Simulation summary

monoclinic ordered Hf₀.₅Zr₀.₅Br₄ [P2, No. 3] by B3PW91 (remark: doubtful: it includes the strain energy of another functional's geometry) → excess enthalpy over a mechanical mixture of P2/c ZrBr₄ and P2/c HfBr₄ -0.135 meV per atom